NaRbO (R3̄m, No. 166); AM05 (remark: doubtful: it relaxed to a cell whose proportions differ from the given one's by over 8%); m_h* (harmonic average over directions) 7.620 m0
AgAuAlAsS4 (P1); PBEsol; m_h* (harmonic average over directions) 1.373 m0; Hill shear modulus 16.79 GPa; Hill Young's modulus E_H 44.29 GPa; maximum zone-centre vibrational frequency of the computational cell 480.1 cm^-1; Poisson's ratio ν_H in the Hill approximation 0.319; longitudinal wave velocity of the polycrystalline aggregate 3.452 km/s
MoK₂F₅ (P4/mmm, No. 123); r²SCAN (remark: not the ground state; doubtful); m_h* (harmonic average over directions) 2.717 m0
Al₂GaN₃ (I4̄m2, No. 119), -2% biaxial strain parallel to (001); MS2 (remark: doubtful); m_h* (harmonic average over directions) 0.570 m0
Sc₂O₂S (scandium oxysulfide) (P3̄m1, No. 164); LDA; m_h* (harmonic average over directions) 0.694 m0
Al₂InLi₃Te₆ (I4̄, No. 82); SCAN; m_h* (harmonic average over directions) 0.462 m0
Zn₇Se₆Te (R3m, No. 160); PBEsol; m_h* (harmonic average over directions) 0.265 m0; Hill shear modulus 27.97 GPa; Hill Young's modulus E_H 72.98 GPa; elastic stiffness constant C11 106.2 GPa; elastic stiffness constant C12 43.12 GPa
Sr₃SSe₂ (Immm, No. 71); TASK; m_h* (harmonic average over directions) 0.584 m0
PbHgK₂O₄ (P2/m, No. 10); EV93; m_h* (harmonic average over directions) 1.504 m0
ZnMgGeS₄ (I4̄, No. 82); r²SCAN; m_h* (harmonic average over directions) 0.656 m0
Sc3InAl2N6 (P-3m1); PBEsol; m_h* (harmonic average over directions) 0.634 m0; Hill shear modulus 133.3 GPa; Hill Young's modulus E_H 332.4 GPa; elastic stiffness constant C11 425.8 GPa; elastic stiffness constant C12 133.8 GPa
ordered CuIn₀.₅Al₀.₅Se₁.₅S₀.₅ (P1, No. 1); PBEsol; m_h* (harmonic average over directions) 0.288 m0; Hill shear modulus 26.77 GPa; Hill Young's modulus E_H 71.37 GPa; maximum zone-centre vibrational frequency of the computational cell 397.4 cm^-1; formation energy referenced to the I4̄ phases of Cu₂InAlS₄ and Cu₂InAlSe₄ 2.423 meV per atom; Poisson's ratio ν_H in the Hill approximation 0.333
PbTl₂Cl₆ (P3̄m1, No. 164); optB86b-vdW (remark: doubtful: it relaxed to a cell whose proportions differ from the given one's by over 8%); m_h* (harmonic average over directions) 1.591 m0
LaCuO2 (P63/mmc); TM (remark: doubtful); m_h* (harmonic average over directions) 2.045 m0
Ga2Al5Sb7 (R3m); r²SCAN; m_h* (harmonic average over directions) 0.164 m0
Ge₃Si₁₁ (R3m, No. 160); PBEsol; m_h* (harmonic average over directions) 0.188 m0; Hill shear modulus 59.75 GPa; Hill Young's modulus E_H 146.3 GPa; elastic stiffness constant C11 176.2 GPa; elastic stiffness constant C12 49.84 GPa